Calculated properties

| crystal | symmetry | theory | result |
|---|---|---|---|
| Ag3GaIn2Se6 | C2 | r²SCAN+rVV10 | electron density of states mass 0.080 m_e; effective density of conduction states at 300 K 5.6e+17 per cm³; distance to the next conduction band 1.51 eV; hole mass 0.58 m_e; hole density of states mass 0.70 m_e; effective density of valence states at 300 K 1.5e+19 per cm³ |
| ScZr5Ru4 | P4/mmm | DFT (r2SCAN) | resistivity times mean free path along worst axis 34.1 ×10⁻¹⁶ Ω m²; spin polarisation of current 29 % |